With r²SCAN0, we obtain for Rb₃ReO₅ (space group P3₁21) an average volume per atom of 19.1 Å³ per atom.
With r²SCAN+rVV10, we obtain for the Ga₃N₂O₂F₁₁ (100) surface (space group C2/m) an E_vac − E_VBM of 7.42 eV.
Calculations on HfTiTa₂Al₃ (space group P6̄m2) with r²SCAN yield an average volume per atom of 17.2 Å³ per atom.
Calculations on Sn₄O₇ (space group P4₂/m) with DD-RSH-CAM with spin-orbit coupling yield a computed bandgap of 1.48 eV.
With r²SCAN, we obtain for the ScSnP₂ (101̄4) surface (space group R3̄m) a vacuum work function of 4.36 eV.
Calculations on Cu2Be4SiO8 (space group P42/mcm) with r²SCAN+U (remark: without LO-TO splitting) yield a highest phonon wavenumber at q = 0 (without LO–TO splitting) of 1091 cm^-1.
Calculations on AgInS2 (space group Pna21) with HSE yield a computed bandgap of 1.61 eV. In the lab, it shows a band gap of 1.96 eV (orthorhombic, single crystal).
Calculations on CsFeO₄ (space group Pnma) with r²SCAN+U yield a max. atomic moment of 0.78 μ_B, a magnetization of 0.10 T and an energy gain of the FM state over the most stable alternative spin configuration of 2 meV per magnetic atom.
Calculations on Ag₂Al₂Te₃S (space group C2) with r²SCAN+rVV10 yield a max. principal κL (300 K, BTE, r2SCAN) of 1.06 W/(m K).
Calculations on PaNb₃O₁₀ (space group P6/mmm) with r²SCAN+rVV10 yield a magnetic moment of 0.00 Bohr magnetons per atom.
With Boltzmann equation in PET-MAD, on a structure that the potential relaxed and DFT didn't, we obtain for Cs2Pb2O3 (space group I213) (temperature: 300) an average phonon thermal conductivity at 300 K from Boltzmann transport with an ML potential of 0.86 W/(m K), a κph at 300 K along the most thermally conductive direction, from the BTE using a machine learning potential (MLP) of 0.86 W/(m K), a lowest directional lattice thermal conductivity at 300 K from the Boltzmann transport equation with a machine-learning interatomic potential of 0.86 W/(m K), a max-to-min anisotropy ratio of the phonon thermal conductivity at 300 K from BTE calculations with a machine-learned force field of 1.00, an orientation-averaged phonon thermal conductivity at 300 K excluding phonon-isotope scattering (BTE with MLIP force constants) of 0.86 W/(m K) and a MLIP-predicted mean relative line width of the phonon modes at 300 K from the Peierls-Boltzmann equation of 6.00 %.
With r²SCAN, we obtain for Sc₆IrO₁₂ (space group R3̄) a fraction of the positive contribution to thermal expansion canceled by modes with negative Grüneisen parameters at 300 K (r2SCAN) of 0.00 % and an αV/3 at 300 K (r2SCAN, full QHA) of 7.2 ppm/°C.
With r²SCAN, we obtain for CoBe2Ge (space group Fm-3m) a magnetic moment of 0.00 Bohr magnetons per atom.
Calculations on Li3NiIr5Zn (space group Cm) with r²SCAN yield a ρ_calc of 13.91 g cm⁻³, a cohesive energy Ec of 4.84 eV/atom and a DOS at the Fermi level of 0.526 per eV per atom.
Calculations on Rb₁₀Ca₂O₇ (space group P1) with r²SCAN yield a magnetic moment of 0.00 Bohr magnetons per atom.
Calculations on TaAsSe (space group Immm) with r²SCAN+rVV10, with independent particles yield an optical constant k of the film at 365 nm of 2.41 and an index of refraction of the film at 365 nm of 3.52.
Calculations on ZnPd₃O₇ (space group R3̄) with HSE yield a computed bandgap of 2.71 eV.
Calculations on Ni₃P₂ (space group C2/m) with r²SCAN yield a ρ_calc of 6.76 g cm⁻³, an energy above the convex hull of competing phases of 73 meV/atom, a cohesive energy Ec of 4.59 eV/atom and a DOS at the Fermi level of 0.44 per eV per atom.
With r²SCAN, we obtain for the (110) surface of ErGa6 (space group P4/nbm) a specific surface energy of 0.91 J m-2.
With r²SCAN, we obtain for half-Heusler ZrCoBi a max. principal κL (300 K, BTE, r2SCAN) of 17.20 W/(m K).
Calculations on ZrN (space group P6₃/mmc) with GGA-PBEsol yield a ρ_calc of 7.41 g cm⁻³, an energy above the convex hull of competing phases of 15 meV/atom and a DOS at the Fermi level of 0.36 per eV per atom. In experiments on ZrN (cubic, Fm-3m), the density is 7.32 g/cm³ (293 K).
With r²SCAN, we obtain for the Nb₆RhAl (211) surface (space group Pm3̄) a specific surface energy of 2.40 J m-2.
Calculations on Ti₃Ni₂Sn₃ (space group P3m1) with r²SCAN+rVV10 yield a ρ_calc of 6.98 g cm⁻³, an energy above the convex hull of competing phases of 126 meV/atom, a cohesive energy Ec of 4.80 eV/atom and a DOS at the Fermi level of 0.11 per eV per atom.
With r²SCAN, we obtain for SrLu₂H₄O₂ (space group P3̄m1) a magnetic moment of 0.00 Bohr magnetons per atom.